DFT results

Calculations on the reaction O-Mg(C5H5)* + H2O → O-Mg(OH)* + CpH (co-reactant's ligand exchange; following O-H* + MgCp2 → O-Mg(C5H5)* + CpH; the grafted Mg is bonded to one O and one OH of the surface) on low-cristobalite SiO<sub>2</sub>(101) with 4.9 single silanol groups per square nanometre (surface supercell of 1.63 nm²) with ωB97M-V//r²SCAN+rVV10 with a CCSD(T) cluster correction (remark: r2SCAN+rVV10 missed its lab check on barriers) yield an E<sub>a</sub> from the adsorbed state of 0.87 eV, a relative energy of the transition state (zero = separated reactants) of -0.11 eV, a backward barrier from the adsorbed products of 0.68 eV and an overall reaction barrier, maximum energy rise from any state to a subsequent state, including product desorption of 0.87 eV.
With RPBE//r²SCAN+rVV10, we obtain for the reaction AsH3(g) → AsH2* + H* (dissociative adsorption) at the two atoms of one dimer (bare Si and bare Si) on Si(001)-(2×1):H surface, apart from the reacting sites (surface supercell of 2.36 nm²) (remark: r2SCAN+rVV10 missed its lab check on barriers) an E<sub>a</sub> from the adsorbed state of 0.45 eV, a relative energy of the transition state (zero = separated reactants) of 0.14 eV and an energy barrier of the reverse step of 2.16 eV.